DFT results

We ran PBEsol ΔSCF on r2SCAN+rVV10 geometries on a surface Zr atom (bonded to 6 O; 1.3 Å below the adsorbate-free surface's top heavy atom) beside the adsorbed product of the step OH* + aniline → NHPh* + H2O on hydroxylated monoclinic ZrO2(-111), with 4.5 bridging OH per nm² (coverage 0.75 per nm²) (remark: its lab check passed, but had no case like this; its calibration, in a metal, may not carry over; the product may have lower forms; less sure for a transition metal in a compound) and found that its EB(Zr 3d5/2) (adsorbate-free surface E_vac = 0, calibrated to one experimental line) is 186.14 eV. We ran HSE06 ΔSCF on r2SCAN+rVV10 geometries on a Zr atom (in C12H34N4Zr; bonded to 4 N, and to O of the surface) of reacted Zr(NEtMe)4 (turned into C12H34N4Zr (with H2 from the slab, on O)) on amorphous SiO2 with a surface OH density of 4.1 nm⁻² (adsorption density 0.69 nm⁻²) (remark: its lab check passed, but had no case like this; one small patch, and a learned potential made the glass; the surface is metastable, as it has a lower form; its calibration, in a metal, may not carry over; other products may be lower; less sure for a transition metal in a compound) and found that its EB(Zr 3d5/2) (adsorbate-free surface E_vac = 0, calibrated to one experimental line) is 187.06 eV.